Computed values

We ran N12 on a neutral Pt-on-Zn antisite (site 2 of 3) in La2Pt3Zn4In in P-4m2 (30-atom cell, from the pure elements) (remark: doubtful: it includes the strain energy of another functional's geometry) and found that its formation enthalpy is 0.00 eV.
When HfNb4C3 in P63/mmc is calculated with GGA-PBEsol, the density of states within about 0.4 eV of the Fermi energy is 0.569 states/eV per atom.